First-principles data

tetragonal Li4BN2Cl (space group P4/mmm, No. 123) by GGA-PBEsol → E_form -0.90 eV/atom
orthorhombic ordered Ga0.5Al0.5N (space group Pmn21, No. 31), at 4 GPa by GGA-PBEsol → static dielectric constant κ 9.2
W3MoO12 (space group P4/mmm), -0.5% biaxial strain in the (001) plane by GGA-PBEsol → E_strained − E_unstrained 1.809 meV per atom, ⟨σ∥⟩ (tension positive) -3.490 GPa
HfS2, nanosheet, +3% biaxial strain in its plane by PET-OMat-S (machine-learned potential) → softest optical mode frequency at q = 0 (negative if unstable) 113.0 1/cm
monoclinic Pt2Pd2GeSi (space group Cm, No. 8) by DFT-LDA (remark: doubtful: it includes the strain energy of another functional's geometry) → E_form -0.57 eV/atom
trigonal InGaB2N4 (space group P3m1, No. 156) by GGA-PBE → softest optical mode frequency at q = 0 (negative if unstable) 83.09 1/cm
orthorhombic CsNaCoO2 (space group Cccm, No. 66) by PBE+U → net magnetization 0.00 Bohr magnetons per atom
orthorhombic Au4AgIn2Sn (space group Pmm2, No. 25) by GGA-PBE (remark: doubtful: the k-mesh, or the interpolation on it, may be too coarse) → near-Fermi-level density of states (DOS, window half-width ≈ 0.2 eV) 0.323 states/eV per atom